Computed values

r²SCAN+rVV10 run on amorphous SiO2 with 4.1 OH per nm², reaction C2F3O2* + H* → CF3COOH at a full inhibitor layer of CF3COOH (bound by CF3COOH + OH* → C2O2F3* + H2O; 3.4 per nm²), 1.45 nm² cell (remark: one patch of a glass that a learned potential made; the slab has a lower form) finished: O–Si bond length of the newly formed bond in the product = 1.65 Å